{"compound": "Mo2S3Te", "space_group": "P3m1", "method": "vdW-DF-C09", "theoretical lowest direct band-gap energy E_dir [eV]": 0.999}